{"formula": "isolated slab with 6 metal-atom layers built from bulk P42/nmc ZrO2 in the (101) orientation", "case": "indexed on a 3.6 × 3.6 × 5.2 Å cell, bare, doped with 1 Al for Zr and 1 interstitial H per 45 Å² cell, dopants in the outermost cation layer", "xc": "one-shot HSE06 on r²SCAN+rVV10 orbitals and geometries", "remark": "not checked against measurements; the k-mesh can miss a band edge", "ionisation energy (face near the dopants) [eV]": 7.45, "ionisation energy (far face) [eV]": 7.90, "electron affinity (face near the dopants) [eV]": 1.95, "electron affinity (far face) [eV]": 2.40, "theoretical band gap (counting any surface states) [eV]": 5.49}